## aqueous oxidation of the Si-Sb bond of SiH2(OH)-SbH2 (a cluster model of antimony-doped silicon) by HO2⁻, microsolvated by 3 additional H2O, c(etchant) = 1 mol/L, oxidation in multiple steps
PBE0-D3(BJ)/SMD//B3LYP-D4 results
remark: this method missed its lab check
Gibbs energy barrier at 25 °C (largest rise from the reactants or any minimum reached first, even off the path): 42.1 kJ/mol
log10 of the Eyring rate per bond in s⁻¹ (25 °C, 1 mol/L of etchant): 5.4

## melt-quenched amorphous InGaZnO4 (quench rate 3 K/ps), O atom (bonded to 1 Ga and 2 Zn at 1.90 to 1.96 Å), non-defective cell, melt-quench realization 6
HSE06 on r2SCAN geometries results
remark: such values missed their lab check; a learned potential made the glass
quadrupole coupling C_Q of ¹⁷O: 4.85 MHz

## single Mo adatom at an A step (with a square microfacet) of fcc Co(111)
transition-state theory on r2SCAN+rVV10 with RPBE's prefactor results
remark: this method missed its lab check on barriers; the adatom is metastable, as it's lower once it enters or rearranges the surface; the saddle is unconfirmed; functionals disagree on its spin
rate per path of hopping on the terrace (25 °C): 1.6e+09 s⁻¹
rate per path of hopping on the terrace (100 °C): 7.2e+09 s⁻¹
rate per path of hopping on the terrace (250 °C): 4.2e+10 s⁻¹
rate per path of hopping on the terrace (400 °C): 1.1e+11 s⁻¹

## TaSi2 (P6222), iridium impurity atoms dissolved, chemical-potential range limited by precipitation of the pure elements or by vacancies forming spontaneously, without other compounds as competing phases
optB86b-vdW on r2SCAN geometries results
remark: the same calculation in r2SCAN missed its lab check; this route is in doubt
equilibrium activation energy of diffusion by Ta vacancies, from its most stable site (Ta-rich): 9.47 eV
equilibrium activation energy of diffusion by Ta vacancies, from its most stable site (Si-rich): 7.02 eV

## hydroxylated α-Al2O3(0001), with 15.3 bridging OH per nm², reaction O-H* + O-Al(iBu)2* → (O)2Al(iBu)* + isobutane (later ligand exchange; following O-H* + Al(iBu)3 → O-Al(iBu)2* + isobutane; the grafted Al is bonded to one O and one OH of the surface), computational cell spanning 1.37 nm^2
transition-state theory on RPBE//r2SCAN+rVV10 results
remark: r2SCAN+rVV10 missed its lab check on barriers
log10 of the rate constant of crossing the barrier in s⁻¹ (100 °C): 4.6
log10 of the rate constant of crossing the barrier in s⁻¹ (200 °C): 6.4
log10 of the rate constant of crossing the barrier in s⁻¹ (300 °C): 7.6
log10 of the rate constant of crossing the barrier in s⁻¹ (400 °C): 8.4

## adsorbed SiH3CH3 on a CoSi(100) surface terminated by cobalt and silicon and already carrying 2.6 acetylacetonate ligands per square nanometer, 1.56 nm² cell, acac: acetylacetonate
r2SCAN+rVV10//rev-vdW-DF2 results
remark: the same calculation in rev-vdW-DF2 missed its lab check on clean surfaces; the slab's lower magnetic state isn't used
adsorption energy (negative if bound): -0.36 eV

## a free-standing (001) film of 6 cation layers cut from polar orthorhombic (Pca21) ZrO2, polar axis c, 1×2 cell, with 2 × (OH⁻ added on the positive face and H⁺ added on the negative face), doped with 1 Ca for Zr and 1 O vacancy per 53 Å² cell, dopants in the middle layers
PBEsol on r2SCAN+rVV10 geometries results
remark: not checked against measurements; includes a rearrangement of a face; sensitive to the arrangement of H; its sign can depend on which middle layer the dopants took
change on doping in the vacuum-level step (polarization's positive face minus polarization's negative face): -1.21 eV

## amorphous In-Ga-Zn-O (In:Ga:Zn = 1:3:6), O atom (bonded to 1 In, 1 Ga and 1 Zn; 3.35 Å from the defect) at an O vacancy holding two H (charge +2; as one H on metal and a hydroxyl; the missing O was bonded to 3 In and 1 Zn; nearest metals In at 2.2 Å, In at 2.4 Å, Zn at 2.5 Å, In at 3.1 Å and In at 3.2 Å)
LAK on r2SCAN geometries results
remark: such values missed their lab check; a learned potential made the glass
quadrupole coupling C_Q of ¹⁷O: 4.00 MHz

## bare (111)-oriented iridium surface, ordered monolayer of the carboxylic acid C5H10O2 (R-COOH → RCOO* + ½ H2, R = butyl), areal density 4.49 nm⁻², 2-molecule supercell
BEEF-vdW on rev-vdW-DF2 geometries results
remark: this kind of calculation missed its lab check; such changes were mostly too negative
change in work function on coating: -1.95 eV

## chlorinated m-HfO2(-111), Cl areal density 9.2 × 10¹⁴ cm⁻², reaction Hf(CF3COO)3* + Cl* → Hf vacancy + HfCl(CF3COO)3(g) at a top Hf atom (originally bonded to 4 O and 3 Cl), in-plane supercell area: 1.31 nm2
r2SCAN+rVV10 results
remark: not checked against measurements; includes the strain of a crowded layer; may include a rearrangement of the surface
desorption energy of the etch product: 3.31 eV

## ZB GaAs, Te_As–N_As complex, charge +1, atom: N with 4 Ga at 2.03 to 2.08 Å, part of the defect
PBEsol ΔSCF on r2SCAN geometries results
remark: such values missed their lab check; one k-point can split like atoms by about 0.3 eV; less sure, as charge may have moved towards the hole
core-level N 1s binding-energy shift (relative to N on As's site at charge 0): 0.26 eV

## clean Y2O3(111) surface of the bixbyite phase, reaction YCl3* + PMe3(g) → YCl3(PMe3)* at a top Y atom (originally bonded to 5 O), in-plane supercell area: 1.94 nm2
rev-vdW-DF2//r2SCAN+rVV10 results
remark: not checked against measurements; a state may be metastable
reaction energy of the ligand's uptake: -0.31 eV